Calculated properties

Ru-on-Ru(10$\bar{1}$1) thermal ALD (Ru(PhEt)(chd) → HCOOH) (doses: 10 Pa for 2 s then 100 Pa for 10 s, with 5 s purges, PhEt: ethylbenzene, chd: 1,3-cyclohexadiene) was studied in a mean-field microkinetic model on rev-vdW-DF2 (worse than guessing on published processes) (remark: this model missed its lab check; the model has no sink for the precursor's carbon, so any that stays limits growth; no growth of Ru, with solid C favoured; that may be false, as this functional puts deposition too far uphill; not yet steady), where its net GPC (Ru, 300 °C) equals 0.066 atoms/nm².